Calculated properties

TiSiSe in P4/nmm, tetragonal by PET-OMAD-S (machine-learned potential) → bulk modulus 117 GPa
SrCrFeP2 in I-4m2, tetragonal by PET-OMat-S (machine-learned potential) → bulk modulus 72 GPa
B2 RhFe in Pm-3m, on the lattice of RhGa by DFT (r2SCAN) → bulk modulus 200 GPa
Hf2Ti2IrCu in P4/mmm by DFT (PBEsol) → bulk modulus 158 GPa
TiFeGa in I4mm, tetragonal, cell parameters taken from VFeGa by hybrid DFT (HSE06) → bulk modulus 247 GPa
BiOF in R-3m, rhombohedral by DFT (r2SCAN) → bulk modulus 79 GPa
CdZn2Se3 in P3m1, trigonal by DFT (PBEsol) → bulk modulus 59 GPa
Nb2Co3Si in P63/mmc by DFT (r2SCAN) → bulk modulus 249 GPa